r²SCAN+rVV10 gives the etch step (*N)2ZrF2 + HF(g) → (*N)ZrF3 + *NH (HF breaking the Zr-N back bond; once the site has reacted with 1 HF; Zr in place of the reacting Si atom; the site also has a dative bond to *NH; the site also has a dative bond to *NH2) on (0001) surface of β-Si$_{3}$N$_{4}$ terminated by NH$_{2}$ (6.0 nm⁻²) and NH (6.0 nm⁻²) (A$_{cell}$ = 1.50 nm²) (remark: the saddle covers only a later part of the step; the saddle may be that of another motion) a Zr-F distance at the transition state (a bond that the reaction forms) of 1.98 Å, a N-H distance at the transition state (a bond that the reaction forms) of 1.01 Å, a fluorine–hydrogen separation in the transition state for the bond that breaks of 3.68 angstrom and a zirconium–nitrogen separation in the transition state for the bond that breaks of 3.37 angstrom.